Simulation summary

| Compound | Symmetry | Theory | ΔE relative to Fm-3m [meV per atom] |
|---|---|---|---|
| ZrS2 (zirconium disulphide) | Pca21, orthorhombic | DFT (PBEsol) | -186.2 |